First-principles data

Ge5Sb2Te5 [P3m1] by r²SCAN+D4 → magnetization M 0.00 μ_B/atom
ThBa2O4 [P2_1/c], nonmagnetic calculation by r²SCAN → density 6.74 g/cm³, cohesive energy 6.42 eV per atom